We ran PBEsol on cubic BaPbO3 (Pm-3m) and found that its energy relative to the Imma structure is 25.05 meV/atom.
We ran SevenNet-l3i5 (machine-learned potential) on Cd2SnO4 (Pbam) and found that its energy relative to the Imma structure is 1.00 meV/atom.
We ran PBEsol on MgV2O4 (Cmcm) (remark: doubtful: it includes the strain energy of another functional's geometry) and found that its energy relative to the Imma structure is -32.02 meV/atom.